Within r²SCAN+rVV10, Be<sub>8</sub>Hf<sub>9</sub>Te<sub>8</sub> (P-3m1, #164) is found to have a calculated density of 8.67 g/cm^3, a decomposition energy (negative if stable) of 110 meV per atom, an atomization energy per atom of 4.99 eV atom⁻¹ and an electronic density of states at the Fermi level N(E<sub>F</sub>) of 0.53 per eV per atom. Al3BN4 (Cm) was studied in HSE06, where its computed E<sub>g</sub>^dir equals 5.29 eV. Neutral v<sub>Al</sub> in Ca<sub>7</sub>CuAl<sub>17</sub>Se<sub>32</sub> (P1, #1) was studied in r2SCAN (remark: unsure), where its vacancy-induced change in total magnetic moment equals 0.00 μ_B. Gd<sub>2</sub>MgO<sub>2</sub>Se<sub>2</sub> (R-3m, #166) was studied in r2SCAN, where its calculated density equals 6.71 g/cm^3 and its atomization energy per atom equals 5.73 eV atom⁻¹.